compound	symmetry	functional	avg. interlayer spacing [Å]
monoclinic NbWS4	Cm	r²SCAN+D3(BJ)	6.033